Compound & System & Functional & Remark & Result \\
\hline
amorphous InGaZnO4 of low density (5.24 g/cm³) & O atom (bonded to 2 In, 1 Ga and 1 Zn; 2.87 Å from the defect) at an O vacancy holding two H (charge +2; as one H on metal and a hydroxyl; the missing O was bonded to 2 Ga and 1 Zn; nearest metals Ga at 1.9 Å, Ga at 1.9 Å, Zn at 2.6 Å, In at 3.6 Å and Ga at 3.8 Å) & r²SCAN & such values missed their lab check; a learned potential made the glass & ¹⁷O quadrupole coupling C_Q (eQV_zz/h) -2.33 MHz; quadrupolar asymmetry 0.61 \\
surface dissociation step AlFI2* + * → AlI2* + F* on Al/Co-terminated CoAl(110) & - & optB88-vdW//rev-vdW-DF2 & the same calculation in rev-vdW-DF2 missed its lab check; the barrier may be too low, as DFT didn't follow the whole path & ETS − E(gas-phase reactant) -1.55 eV \\
gas-phase dissociative ionization e⁻ + ZnEtCl → ZnCl⁺ + C2H5 + 2 e⁻ & - & B2GP-PLYP-D3(BJ)//ωB97X-D3(BJ) & not checked against measurements & minimum energy thermochemically required for the reaction at 0 K 11.81 eV \\
GaEt3 adsorbed on Ir(111), with a quarter layer of O in fcc hollows (2×2) & coverage 0.98 per nm², reacted: split into GaC2H5 (on Ir and O), C2H5 (on O) and C2H5 (on Ir), 2 Ga-C bonds opened & vdW-DF2 & not checked against measurements; other products may be lower & energy change on reactive adsorption of the gas-phase molecule (negative if exothermic) -2.64 eV \\
interstitial F in a stack of amorphous HfO2 between TiN(001) electrodes & 1.7 Å from the electrode's outer plane at interface 1, 8.6×10¹³ per cm² & GGA-PBEsol & one site in one model; includes a wider rearrangement of the stack; not checked against measurements & defect formation energy at the electrode Fermi level, referenced to F2 molecules -3.91 eV \\
the reactant complex of the gas-phase ligand exchange AlF3 + SiH2Cl2 → AlClF2 + SiH2ClF & singlet & ωB97X-D3(BJ) & - & scissile Al–F bond distance 1.67 Å; MBO(Al–F) for the bond broken during the reaction 0.97; scissile Si–Cl bond distance 2.13 Å; MBO(Si–Cl) for the bond broken during the reaction 0.90; Al–Cl distance (bond formed in the reaction) 2.38 Å; Mayer bond order of the Al–Cl bond formed in the reaction 0.48 \\
polar orthorhombic (Pca21) Hf0.5Zr0.5O2 & (101) film at -1% biaxial strain, one quasi-random Hf16Zr16O64 cell & r2SCAN+rVV10 & not checked against measurements & calculated energy band gap 4.6 eV \\
WCl5/hydroxylated m-HfO2(-111), OH density 2.3 nm⁻² terminal and 2.3 nm⁻² bridging & coverage 0.76 per nm², reacted: split into WCl4 (on Hf and O) and Cl (on Hf), 1 W-Cl bond opened & r2SCAN+rVV10 & not checked against measurements; other products may be lower & energy change on reactive adsorption of the gas-phase molecule (negative if exothermic) -3.62 eV \\
α-quartz silica & nitrogen-on-oxygen substitution, charge +1, spin 1, about C1 symmetry, nucleus: Si with 3 O at 1.58 to 1.59 Å and 1 N at 1.81 Å, 1.81 Å from the atom with the most spin & HSE & HSE06, which gave the structure, may spread the hole too far & atomic spin population (Voronoi partitioning) -0.007 electrons; atomic s spin population ρs (PAW sphere) -0.005 electrons; local p-channel spin population (PAW-sphere projection) -0.014 electrons; integrated d spin density inside the atomic PAW sphere -0.001 electrons \\
amorphous In-Ga-Zn oxide (In:Ga:Zn = 2:1:1) & O atom (bonded to 1 In, 1 Ga and 1 Zn; 2.22 Å from the defect) at an O vacancy (charge +2; the missing O was bonded to 3 In and 1 Zn; nearest metals In at 2.1 Å, In at 2.4 Å, Zn at 2.5 Å, In at 2.8 Å and Zn at 3.1 Å) & HSE06 on r2SCAN geometries & such values missed their lab check; a learned potential made the glass; includes a lasting rearrangement of the glass & ¹⁷O quadrupole coupling C_Q (eQV_zz/h) 5.32 MHz \\
bare TiN(100) surface & Cl atom (bonded to Ta) of intact adsorbed TaCl5, areal coverage of 0.86 per square nanometer & RPBE ΔSCF on r2SCAN+rVV10 geometries & its lab check passed, but had no case like this; a charge-transfer final state, so the main line may lie higher & chlorine 2p3/2 electron binding energy below the Fermi level after calibration against a single experimental peak 197.98 eV \\
the aqueous cleavage of the Si-Si bond of SiF-Si at a corner of a ten-atom cage cut from silicon and capped with H, as on a (111) face (a cluster model of silicon) by OH⁻ & 3 further explicit waters, etchant at 1 mol/L, associative path & ωB97M-V/SMD//B3LYP-D4 & this method missed its lab check & gas-phase electronic contribution to ΔG‡ at 25 °C -64.8 kJ/mol; continuum solvation contribution to ΔG‡ at 25 °C 50.2 kJ/mol; zero-point component ΔE_ZPE of the Gibbs activation energy at 25 °C 6.7 kJ/mol; thermal contribution to the activation enthalpy (excluding zero-point energy) at 25 °C -1.2 kJ/mol; entropy term (-TΔS) of the free energy barrier at 25 °C 58.2 kJ/mol \\
aqueous-phase Si–H hydrolysis by H2O in the Si(SiH3)(OH)2-H cluster model of Si & microsolvated by 3 additional waters, in pure water, associative channel & ωB97M-V/SMD//B3LYP-D4 & this method missed its lab check; in ωB97M-V/SMD it lies below a neighboring minimum, so is no barrier from that side & Gibbs free energy of the first transition state (Si-O bond formation and 2 H transfers) relative to the separated reactants at 25 °C 90.0 kJ/mol \\
gas-phase dissociation MoCl3(PMe3) → MoCl2(PMe3) + Cl & - & PBE0-D3(BJ)//ωB97X-D3(BJ) & not checked against measurements; a ground state's spin is unsure & dissociation energy at 0 K 3.61 eV \\
isolated Ga⁰–Ir⁰ atom pair & lowest-energy electronic solution found, classical scattering integral over the repulsive part of the pair potential, energy as ECM & scalar-relativistic ωB97M-V & not checked against measurements & σMT(E = 100 eV) 4.54 Å²; σMT(E = 300 eV) 2.94 Å²; σMT(E = 1000 eV) 1.67 Å²; σMT(E = 3000 eV) 0.944 Å² \\
NH2/NH-terminated a-Si3N4 (4.3 NH2 nm⁻², 4.3 NH nm⁻²) & etch step (*N)3Si(NH2) + HF(g) → (*N)2SiF(NH2) + *NH (HF breaking the Si-N back bond), Si site, reactant r(Si-N) = 1.73, 1.73, 1.79, 1.79 Å, rupture of the 1.79 Å bond, A_cell = 1.16 nm² & r2SCAN+rVV10 & its edge-sharing tetrahedra may be unusually reactive; one patch of a glass that a learned potential made; one site of one small amorphous model; the surface is metastable, as it has a lower form & calculated energy gap Eg of the thin slab with its surface states after reaction, before product desorption 3.73 eV \\